First-principles data

Zn2Pt3Ba in P6/mmm, (21-31) facet by r2SCAN → surface energy 1.24 J/m²
Ga2Te in P42/ncm, (211) facet by r2SCAN → surface energy 0.58 J/m²